DFT results

r2SCAN meta-GGA gives Rh2CrSn (Fm-3m) a calculated band gap of 0.00 eV.
HSE06 hybrid DFT predicts that TlTi2SbO6 (R3, no. 146) has a calculated band gap of 3.02 eV.
HSE06 hybrid DFT predicts that Pb2PtI6 (P21/c) has a calculated band gap of 2.34 eV.
HSE06 with spin-orbit coupling predicts that Au2P5 (C2/m) has a calculated band gap of 0.41 eV.
DD-r2SCANH predicts that CaBeO2 (I-42d, no. 122) has a calculated band gap of 8.33 eV.
r2SCAN+rVV10 gives PtSbTe (P213, no. 198) a calculated band gap of 0.00 eV.
DD-r2SCANH gives CaBeF4 (I41/a, no. 88) a calculated band gap of 14.17 eV.
HSE06 hybrid DFT predicts that CuAu-I ordered InGaAs2 (P-4m2) has a calculated band gap of 0.71 eV. Measurements on Ga0.5In0.5As (alloy, F-43m) find a band gap of 0.81 eV.